Computed values

compound & system & theory & remark & E$_{f}$ + E$_{m}$ (lowest formation energy, long-range migration barrier), q = +2 [eV] \\
\hline
an O vacancy in amorphous InGaZnO4 of low density (4.75 g/cm³) & 168-atom sample no. 7, Fermi level at the conduction band minimum, against ½O2 & HISS & a learned potential made the glass; not checked against measurements & 5.35 \\